First-principles data

With Eliashberg theory (on r2SCAN's linear response, with PBEsol's spin-orbit correction), we obtain for WSi in P213 (spin-orbit: if heavy) a Tc (isotropic Migdal–Eliashberg) of 9.2 K, a superconducting transition temperature from anisotropic Eliashberg theory in r2SCAN, including any correction for spin-orbit coupling of 9.1 K, a λe-ph of 1.01, a logarithmic average phonon frequency ω_log in r2SCAN, including any spin-orbit correction of 13.6 meV, a γ (r2SCAN, with SOC correction if any) of 5.01 mJ/(mol K²) and a defect-free London length λL calculated with r2SCAN, including the spin-orbit correction if any of 75 nm. With r2SCAN+rVV10, we obtain for Os3Te8 in R-3, No. 148 a computed bandgap of 0.00 eV.